Formula & Space group & Theory & Remark & Result \\
\hline
Rh-Pd-Zn-Al compound RhPdZnAl & No. 99 & r2SCAN & without LO-TO splitting & highest-frequency Γ mode without LO–TO splitting 333 cm⁻¹ \\
Ti2PtAl3 & Cmmm & EAM (force field) & doubtful: it relaxed to a cell whose proportions differ from the given one's by over 8% & min. optical phonon freq. at Γ (imag. as negative) 81.84 cm⁻¹ \\
CHf3N3Zr & No. 47 & r2SCAN & - & atomic volume 11.9 Å^3/atom \\
Br4I2Rb2S & No. 12 & HSE06 & - & calculated minimum vertical band gap 1.884 eV \\